DD-PBE0 run on H interstitial in amorphous In-Ga-Zn-O (In:Ga:Zn = 1:2:1), sample-averaged, Fermi level at the conduction band minimum (n-type limit), ½H2 reference (remark: a learned potential made the glass; the activation energy is too high, to judge by measurements) finished: lowest formation energy plus long-range migration barrier (charge +1) = 0.86 eV
DD-PBE0 run on H interstitial in amorphous Sn-Zn-O (Sn:Zn = 1:1), N = 155 atoms, sample 2, E_F − E_CBM = 0, with respect to ½H2 (remark: a learned potential made the glass; the activation energy is too high, to judge by measurements on In-Ga-Zn oxides) finished: lowest formation energy plus long-range migration barrier (charge +1) = 0.24 eV
HSE06 run on interstitial H in amorphous In-Ga-Zn oxide (In:Ga:Zn = 3:1:1), mean over samples, Fermi level at the conduction band minimum, against ½H2 (remark: a learned potential made the glass; the activation energy is too high, to judge by measurements) finished: lowest formation energy plus long-range migration barrier (charge +1) = -0.01 eV
DD-PBE0 run on H interstitial in amorphous In-Sn-Zn-O (In:Sn:Zn = 4:1:1), N = 150 atoms, sample 3, E_F − E_CBM = 0, with respect to ½H2 (remark: a learned potential made the glass; the activation energy is too high, to judge by measurements on In-Ga-Zn oxides) finished: lowest formation energy plus long-range migration barrier (charge +1) = -0.06 eV
HISS run on H interstitial in amorphous In-W-O (In:W = 14:1), N = 156 atoms, sample 2, E_F − E_CBM = 0, with respect to ½H2 (remark: a learned potential made the glass; the activation energy is too high, to judge by measurements on In-Ga-Zn oxides) finished: lowest formation energy plus long-range migration barrier (charge +1) = 0.34 eV
HSE06 (relaxed in HSE06) run on H interstitial in amorphous In-Ga-Zn-O (In:Ga:Zn = 1:1:4), N = 156 atoms, sample 1, E_F − E_CBM = 0, with respect to ½H2 (remark: a learned potential made the glass; the activation energy is too high, to judge by measurements) finished: lowest formation energy plus long-range migration barrier (charge +1) = 0.26 eV
r²SCAN run on H interstitial in amorphous In-Si-Zn-O (In:Si:Zn = 3:1:2), N = 145 atoms, sample 2, E_F − E_CBM = 0, with respect to ½H2 (remark: a learned potential made the glass; the activation energy is too high, to judge by measurements on In-Ga-Zn oxides) finished: lowest formation energy plus long-range migration barrier (charge +1) = 0.15 eV
r²SCAN run on H interstitial in amorphous Sn-Zn-O (Sn:Zn = 1:2), sample-averaged, Fermi level at the conduction band minimum (n-type limit), ½H2 reference (remark: a learned potential made the glass; the activation energy is too high, to judge by measurements on In-Ga-Zn oxides) finished: lowest formation energy plus long-range migration barrier (charge +1) = -0.07 eV
HISS run on H interstitial in amorphous In-Hf-Zn-O (In:Hf:Zn = 3:1:2), N = 145 atoms, sample 5, E_F − E_CBM = 0, with respect to ½H2 (remark: a learned potential made the glass; the activation energy is too high, to judge by measurements on In-Ga-Zn oxides) finished: lowest formation energy plus long-range migration barrier (charge +1) = 0.84 eV
HSE06 (relaxed in HSE06) run on H interstitial in amorphous In-Ga-Zn-O (In:Ga:Zn = 10:1:1), N = 177 atoms, sample 5, E_F − E_CBM = 0, with respect to ½H2 (remark: a learned potential made the glass; the activation energy is too high, to judge by measurements) finished: lowest formation energy plus long-range migration barrier (charge +1) = -0.32 eV
DD-PBE0 run on H interstitial in amorphous In-Sn-O (In:Sn = 5:1), sample-averaged, Fermi level at the conduction band minimum (n-type limit), ½H2 reference (remark: a learned potential made the glass; the activation energy is too high, to judge by measurements on In-Ga-Zn oxides) finished: lowest formation energy plus long-range migration barrier (charge +1) = -0.10 eV
HSE06 run on interstitial H in amorphous In-Ga-Sn oxide (In:Ga:Sn = 4:1:1), 155-atom sample no. 5, Fermi level at the conduction band minimum, against ½H2 (remark: a learned potential made the glass; the activation energy is too high, to judge by measurements on In-Ga-Zn oxides) finished: lowest formation energy plus long-range migration barrier (charge +1) = -0.19 eV
HISS run on H interstitial in amorphous In-Ga-O (In:Ga = 1:2), N = 180 atoms, sample 8, E_F − E_CBM = 0, with respect to ½H2 (remark: a learned potential made the glass; the activation energy is too high, to judge by measurements) finished: lowest formation energy plus long-range migration barrier (charge +1) = 0.96 eV
r²SCAN run on H interstitial in amorphous Ga-Zn-O (Ga:Zn = 1:2), N = 156 atoms, sample 6, E_F − E_CBM = 0, with respect to ½H2 (remark: a learned potential made the glass; the activation energy is too high, to judge by measurements) finished: lowest formation energy plus long-range migration barrier (charge +1) = 0.31 eV
r²SCAN run on H interstitial in amorphous In-W-O (In:W = 5:1), N = 165 atoms, sample 2, E_F − E_CBM = 0, with respect to ½H2 (remark: a learned potential made the glass; the activation energy is too high, to judge by measurements on In-Ga-Zn oxides) finished: lowest formation energy plus long-range migration barrier (charge +1) = 0.49 eV
DD-PBE0 run on H interstitial in amorphous In-Zn-O (In:Zn = 5:1), N = 174 atoms, sample 4, E_F − E_CBM = 0, with respect to ½H2 (remark: a learned potential made the glass; the activation energy is too high, to judge by measurements) finished: lowest formation energy plus long-range migration barrier (charge +1) = -0.04 eV